Simulation summary

DFT-r2SCAN run on ordered Ta0.5Nb0.5(010) surface (space group Cmmm), thickness t = 18.6 Å finished: electronic density of states near the Fermi level (within about 0.2 eV) = 1.207 states/eV per atom
PET-OMat-S+D3(BJ) (machine-learned potential) run on lanthanum nitride (space group Fm-3m) finished: maximum phonon frequency at Γ (simulation cell) = 260.9 cm-1
DFT-PBE run on beta-silicon nitride(0001) surface (space group P6_3/m), thickness t = 5.9 Å finished: average nearest-neighbor distance ⟨d_NN⟩ = 1.669 angstrom, geometric slab thickness excluding atomic radii = 4.854 angstrom, minimum nearest-neighbour distance = 1.616 angstrom
MACE-MPA-0 (machine-learned potential) run on gallium antimonide(110) surface, thickness t = 8.6 Å finished: surface energy per unit area = 0.42 J/m2
DFT-PBE run on Pb3S2Se (space group P-3m1), (11-20) surface, 4.2 Å film finished: surface energy per unit area = 0.20 J/m2
DFT-PBE run on Al4B4Sb5As3 (space group P3m1), germanium atom occupying an arsenic lattice site (next to 4 B), on 1 of 9 sublattice sites finished: lattice parameter along the a axis = 3.888 angstrom, c-axis lattice parameter = 26.56 angstrom, average distance from the dopant site to its 4 nearest neighbors = 2.280 angstrom, change in average atomic volume = -0.396 %
DFT-r2SCAN run on NaCrSe2 (space group R-3m) (remark: doubtful) finished: calculated bandgap = 0.99 eV
DFT-PBEsol run on cobalt disilicide, (111) slab, ~12 Å thick, outermost Si replaced by Cu finished: average nearest-neighbor distance ⟨d_NN⟩ = 2.268 angstrom, vertical height h between the lowest and highest atoms = 10.63 angstrom, distance from a substituent to the closest unsubstituted atom of the slab = 2.316 angstrom